Calculations on Ga vacancy in CaGa2Se4 (Fddd) (site 32h at 0.08 0.3 0.25) with r²SCAN with HSE06 band edges (remark: further charges may be stable) yield a N$_{unpaired}$ (q = +2) of 1, a N$_{unpaired}$ (q = +1) of 0.00, a N$_{unpaired}$ (q = -1) of 0.00, a N$_{unpaired}$ (q = -2) of 1 and a N$_{unpaired}$ (q = -3) of 0.00.